Calculated properties

CaMnSi₂O₆ in R-3, under uniaxial strain of -3% in the [11-20] direction; r2SCAN meta-GGA; net magnetic moment: 0.5 μB per atom
ZrV₂N₃ in P4/mmm, at the lattice parameters of ZrTi₂N₃; DFT-LDA; net magnetic moment: 0.1 μB per atom
VFe₃ in Pm-3m, under uniaxial strain of +0.5% in the [111] direction; r2SCAN meta-GGA (remark: doubtful); net magnetic moment: 1.2 μB per atom
BaIrSiO₆ in P312; DFT (PBEsol); net magnetic moment: 0.1 μB per atom